Simulation summary

When the point defect $\mathrm{Au_{Zn}}$ in Mg$_3$O$_4$Zn [C2/m, No. 12] (sublattice concentration 1/4) is calculated with r2SCAN, the substitutional energy is 5.23 eV.
We ran PBEsol on Pb$_3$Sn(0001) [P6$_3$/mmc, No. 194] (slab thickness = 11.3 Å) and found that its E$_{vac}$ − E$_F$ is 3.96 eV.
When the point defect $\mathrm{Sb_{Sn}}$ in As$_2$BeSn [R3m, No. 160] (sublattice concentration 1/7) is calculated with mBJ, the computed largest energy gap near the Fermi level is 0.272 eV and the computed E$_{gap}$ (HOMO-LUMO) is 0.000 eV.
When Al$_5$As$_6$In [P$\bar{3}$m1, No. 164] is calculated with r2SCAN, the heat of formation is -0.27 eV/atom.
We ran PBE on the (10-10) surface of wurtzite CdTe [P63mc] (8.1 Å film) and found that its surface energy is 0.17 J/m².
We ran MS2 on O$_7$Sc$_2$SiTi [Cm, No. 8] (remark: doubtful: it includes the strain energy of another functional's geometry) and found that its mixing energy relative to Sc$_2$Si$_2$O$_7$ and Sc$_2$Ti$_2$O$_7$ in the C2/m structure is 12.78 meV/atom.
We ran r2SCAN on the (010) surface of Ni3Te2 [P21/m] (5.6 Å film) and found that its E$_{vac}$ − E$_F$ is 4.67 eV.
When the point defect $\mathrm{Mo_{Os}}$ in orthorhombic osmium diboride [Pmmn, No. 59] (sublattice concentration 1/8) is calculated with PBEsol, the N(E) within ~0.4 eV of E$_F$ is 0.197 states/eV per atom.
When the point defect $\mathrm{C_{N}}$ (site 4 of 4) in HfN$_6$Zr$_5$ [Pmmm, No. 47] (sublattice concentration 1/12) is calculated with PBEsol, the substitutional energy is 1.78 eV.
When an isolated sheet of gallium telluride [R3m, No. 160] (1L) is calculated with optB88-vdW, the energy of cleavage is 0.30 J/m².
We ran WC on AlN$_2$Sc(001) [I4$_1$/amd, No. 141] (slab thickness = 4.2 Å) (remark: doubtful: it includes the strain energy of another functional's geometry) and found that its surface energy is 1.48 J/m².
We ran r2SCAN on Cr$_2$F$_8$LiNa [Immm, No. 71] (remark: doubtful) and found that its harmonic average of the effective mass of holes over crystal directions is 5.836 m0.
We ran PBEsol on CdMgSe$_5$Zn$_3$ [Imm2, No. 44] (remark: without LO-TO splitting) and found that its top zone-centre optical mode is 326 cm⁻¹.
When BaO$_6$SnSrTi [F$\bar{4}$3m, No. 216] is calculated with SevenNet-l3i5 (machine-learned potential), the θ$_D$ from the mean sound velocity is 537.4 K.
When AlIn$_2$Sb$_3$ [Pm, No. 6] is calculated with r2SCAN, the avg. distance from Al to its 4 NNs is 2.706 Å.
We ran r2SCAN on the point defect $\mathrm{N_{i}}^{×}$ in BN$_2$Na$_3$ [P2$_1$/c, No. 14] (24-atom supercell) and found that its maximum displacement of a host atom from its unrelaxed position is 0.335 Å.